Q: What does PBEsol + Landauer transport give for P solute at the Σ7(0001) twist GB in hcp Ru (substituting for Ru, 2.26 solute atoms per nm²) (remark: the same calculation in r2SCAN missed its lab check on pure metals' clean boundaries; may not be converged)?
A: The solute-induced increase in specific grain boundary resistance is 0.020 fΩ m², the RA product is 0.646 fΩ m², the mean electron reflection probability is 52.0 % and the Landauer conductance per unit area is 0.8050 ×10¹⁵ S/m².

Task: estimate the r²SCAN on HSE06 geometries result for the complex formed by Zr incorporated on the Hf sublattice and Ti incorporated on the Hf sublattice in ferroelectric orthorhombic HfO2 (charge -1, spin 1/2, about C1 symmetry, nucleus: Zr with 7 O at 2.04 to 2.30 Å, part of the defect, 3.73 Å from the atom with the most spin) (remark: not checked against measurements; the electron may be partly the host's own).
Answer: quadrupolar coupling constant of ⁹¹Zr -21.6 MHz

Task: estimate the PBEsol ΔSCF on r²SCAN+rVV10 geometries result for an N atom (in C8H19HfN2; bonded to 2 C and Hf) of the adsorbed product of the step O-Hf(NEt2)3* → O-Hf(NEt2)(NEtCHMe)* + HNEt2 (earlier: Hf(NEt2)4 binds at O-H and loses NEt2 as HNEt2) on silanol-terminated SiO2 (α-cristobalite, (101) face) with 4.9 single ≡Si–OH sites per nm² (coverage 0.61 per nm²) (remark: not checked against measurements; the product may have lower forms).
Answer: core-level N 1s binding-energy shift relative to N bonded to 2 C and Hf in gaseous Hf(NEt2)4 -0.16 eV

Q: What does DD-PBE0 on HSE06 geometries give for the complex formed by Zn incorporated on the Al sublattice and Y incorporated on the Al sublattice in sapphire (Al2O3) (charge +1, spin 1, about C1 symmetry, nucleus: Al with 6 O at 1.83 to 2.01 Å, 1.89 Å from the atom with the most spin)?
A: The e²qQ/h of ²⁷Al is -2.96 MHz and the spin density integrated over the atom's Voronoi cell is -0.009 electrons.

Q: What does PBEsol give for the band of the Al-N stretch of NH bonded to Al and Hf (one mode per cell) at the reacting site after the step N-H* + Hf(NMe2)4 → N-Hf(NMe2)3* + HNMe2 on AlN(10-10) passivated with one NH2 group on every outermost Al and one H atom on every outermost N (0.9 nm² cell) (remark: the product may have lower forms)?
A: The average bond length for the stretching mode is 1.825 angstrom.

Q: What does PBEsol ΔSCF on r²SCAN+rVV10 geometries give for a C atom (in C6H5CoO; bonded to O and Co, and to 2 Cu of the surface) of the adsorbed product of the step CoCp(CO)2 → Co(C5H5)(CO)* + CO* on bare Cu(100) (coverage 0.99 per nm²) (remark: its lab check passed, but had no case like this; the product may have lower forms)?
A: The C 1s binding energy (referenced to the Fermi level, calibrated to one measured line) is 285.75 eV.

Q: What does DD-r²SCAN give for As on Ge's site next to a vacancy of Ge in diamond-cubic Ge in Fd-3m (net spin 0 μB at charge -1 and 1 μB at charge -2) (remark: the spin is unsure; depends on the cell's size; such values missed their lab check)?
A: The E(q = -1, R_eq of q = -2) − E(q = -1, R_eq of q = -1) is 0.03 eV, the S (q = -1, from the q = -2 geometry) is 2.6, the effective phonon energy ħΩ in charge state -1, along the -1/-2 configuration coordinate is 10 meV, the E(q = -2, R_eq of q = -1) − E(q = -2, R_eq of q = -2) is 0.03 eV, the S (q = -2, from the q = -1 geometry) is 3.1 and the effective phonon energy ħΩ in charge state -2, along the -1/-2 configuration coordinate is 11 meV.

Q: What does harmonic transition-state theory on RPBE//rev-vdW-DF2 give for the reaction Ir(cod)(Cp)* → Ir(Cp)* + cod* on Ir(111) precovered with 7.4 O per nm² (1.61 nm² cell, cod: 1,5-cyclooctadiene) (remark: DFT didn't follow the whole path; may be too fast, as any rise to the separated fragments isn't counted; the reactant is unbound in this method, so this means little)?
A: The log₁₀ of the forward rate constant k_f (s⁻¹) at 200 °C is -0.5, the log₁₀ of the forward rate constant k_f (s⁻¹) at 300 °C is 2.0 and the log₁₀ of the forward rate constant k_f (s⁻¹) at 400 °C is 3.8.

Task: estimate the r²SCAN result for zinc blende AlN with B on 4.17% of the cation sites and La on 4.17% of the cation sites (stress-free, one quasi-random Al44B2La2N48 cell) (remark: not checked against measurements).
Answer: a lattice parameter 4.391 angstrom